crystal	symmetry	case	method	result
Ti6NO2	P-31m, No. 162	(11-20)-oriented surface, 10.2 Å slab	PBEsol	specific surface energy 2.8 J/m²
Sn3TeSe8	R-3m, No. 166	nanosheet, thickness 1 layer	r2SCAN	EA 5.2 eV
Mo2Nb6Hf	-	thin (001)-oriented layer, about 9 Å thick, orientation given in the ordered crystal's axes, with vanadium in place of the outermost niobium	MS-B86bl	work function φ 3.6 eV
Co3FeB4	Cm, No. 8	-	PBEsol	E_f -0.4 eV atom⁻¹
Sc2Se3	C2/c, No. 15	Pb_Sc (site 1 of 2), 1 in every 12 substituted	PBEsol	substitution energy E_sub 4.4 eV
Sn4PdNi7Hf4	P-43m, No. 215	-	PBEsol	V/N 15 Å³ per atom
Cu5AsSe6	C2/m, No. 12	v_Se⁰ (site 1 of 2), 36-atom simulation cell	HSE06	density of states N(E) averaged over approximately EF ± 0.4 eV 0.365 states/eV per atom
In3AuTi4	P4/mmm, No. 123	Al_In (site 2 of 2), 1 in every 12 substituted	r2SCAN	a 2.957 Å; lattice parameter c 16.64 Å; ⟨dNN⟩ (dopant site, 12-fold coordination) 2.944 Å; per-atom volume change ΔV/V0 -1.029 %
ScRh4Ga3	R-3m	Pd substituting for Rh (8-fold site), 1 in 16	PBEsol	density of states N(E) averaged over approximately EF ± 0.4 eV 0.379 states/eV per atom
Sn2Pd4ScY	R-3m, No. 166	(11-20)-oriented surface, 4.6 Å slab	LDA	work function φ 3.5 eV
TaTe4I	P-1, No. 2	P_Te (site 3 of 4), with 6.25% phosphorus	r²SCAN+D3(BJ)	a 6.802 Å; lattice parameter b 8.637 Å; lattice parameter c 7.676 Å; ⟨dNN⟩ (dopant site, 4-fold coordination) 2.684 Å; per-atom volume change ΔV/V0 -1.245 %
Sc2Mn2CSi2	I4/mmm	(100) surface, 9.4 Å film	r2SCAN	density of states N(E) averaged over approximately EF ± 0.2 eV 0.590 states/eV per atom; spin polarization around the Fermi energy 8.11 %; maximum site-projected spin moment 2.789 Bohr magnetons